Calculations on an In₂Al₂AsSb₃(11-20) slab [P3m1] (8.8-Å-thick slab) with DFT (LDA) yield an ionization energy of 5.04 eV.
With DFT-PBEsol, we obtain for the (0001) surface of CaAu3Zn3 [P63/m] (4.2 Å film) a WF of 3.62 eV.
Calculations on a substitutional Ba impurity at the Ta site (site 2 of 2) in 6R-tantalum diselenide [R3m] (1/8 substitution) with HSE06+D3(BJ) yield a ΔE_sub of 2.96 eV.
Calculations on a neutral vanadium-site vacancy (8-fold site) in V₃Pd₂ [I4/mmm] (25-atom supercell) with DFT-PBEsol yield an electronic density of states near the Fermi level (within about 0.4 eV) of 0.912 states/eV per atom.
With DFT (r2SCAN), we obtain for a Nb₄B₂SnS(11-20) slab [P-6m2] (8.2-Å-thick slab) a mean NN distance of 2.321 Å, a vertical distance between the film's topmost and bottommost nuclei of 7.186 Å and a closest atom–atom distance of 2.149 Å.
With DFT (r2SCAN), we obtain for a neutral K-site vacancy in rock-salt potassium bromide [Fm-3m] (54-atom supercell) a mean outward displacement of first-shell atoms from the defect site of 0.121 Å and a maximum host-atom displacement of 0.121 Å.
Calculations on Ba₄Ag₄ZnCoO₄Se₄ [Cmmm] with PBEsol+DMFT yield a maximum long-time d-shell magnetic moment in the paramagnetic phase of 2.896 μ_B and a largest unscreened (instantaneous) d-shell local moment of 2.925 μ_B.
With DFT-PBEsol, we obtain for a substitutional N impurity at the O site in Sr₃CaIrO₆ [R-3c] (1/24 substitution) a total spin moment m_s of the cell of 1 μ_B and a largest on-site spin moment of 0.524 μ_B.
Calculations on a neutral Ga vacancy (site 5 of 5) in InGa5N5Sb [P3m1] (36-atom cell) with DFT (r2SCAN) yield a mean outward displacement of first-shell atoms from the defect site of 0.123 Å and a maximum host-atom displacement of 1.709 Å.
With GFN1-xTB (tight binding), we obtain for a substitutional Fe impurity at the Nb site in NbS (niobium monosulfide) [P-6m2] (with 5.56% iron) (remark: doubtful: it relaxed to a cell whose proportions differ from the given one's by over 8%) an electronic density of states near the Fermi level (within about 0.4 eV) of 1.670 states/eV per atom.
With hybrid DFT (HSE06), we obtain for HgZnS₂ [Pna2₁] a cell parameter a of 6.912 Å, a lattice parameter b of 8.020 Å, a unit cell dimension c of 6.559 Å, a density of 6.030 g cm⁻³, a mean NN distance of 2.402 Å and a closest atom–atom distance of 2.348 Å.
Calculations on a neutral Ga-site vacancy (site 2 of 3) in Ga₇P₆As [R3] (28-atom supercell) with DFT (r2SCAN) yield a mean outward displacement of first-shell atoms from the defect site of -0.152 Å and a maximum host-atom displacement of 0.260 Å.
Calculations on Ba₂Lu₂CuAgS₆ [Amm2] with PBEsol+U (remark: doubtful: it includes the strain energy of another functional's geometry) yield a mixing energy relative to BaLuCuS₃ and BaLuAgS₃ in the Cmcm structure of 1.264 meV/atom.
Calculations on Ta4VMo [P4/mmm] with DFT-PBEsol (remark: without LO-TO splitting) yield a highest optical phonon frequency at Γ of 226 cm⁻¹.
Calculations on Ru substituting for V in MgV2O4 [I41/amd] (1 in 8) with hybrid DFT (HSE06) (remark: doubtful: it includes the strain energy of another functional's geometry) yield a ΔE_sub of 4.60 eV.
Calculations on a Co₃NiAl₃(11-20) slab [R3m] (5.3-Å-thick slab) with DFT-PBEsol yield a magnetization M of 0.60 μB/atom.
Calculations on Y₆Ag₄AlGa [C2/m] with DFT (r2SCAN) yield an avg. distance from Al to its 14 NNs of 3.321 Å and an avg. distance from Ga to its 14 NNs of 3.332 Å.
With r2SCAN+D3(BJ), we obtain for a neutral Li interstitial in LiTlCl₄ [C2/m] (36-atom host supercell, chemical potentials taken from the elemental phases) an E_f of -2.61 eV.
Calculations on Mo₄Se₂STe₅ [Cm] with GLLB-SC yield a reciprocal of the direction-averaged inverse hole effective mass of 1.565 m_0.
With DFT-PBEsol, we obtain for a Rb₂Hg₂SnI₄(101) slab [I4/mmm] (12.5-Å-thick slab) a surface formation energy of 0.10 J m⁻².
With DFT (r2SCAN), we obtain for Fe₁₃Co₂Ir [P4/mmm] a magnetization M of 2.45 μB/atom.
With hybrid DFT (HSE06), we obtain for a Pb₃CdTe₄(11-20) slab [R-3m] (4.5-Å-thick slab) an electron affinity (EA) of 3.60 eV.
Calculations on MoReS3Se [Pmm2] with vdW-DF3-opt1 yield an electronic density of states near the Fermi level (within about 0.4 eV) of 0.498 states/eV per atom.
Calculations on Mg₃Ir₂RhIn₃ [P-62m] with HISS yield a theoretical band gap of 0.00 eV.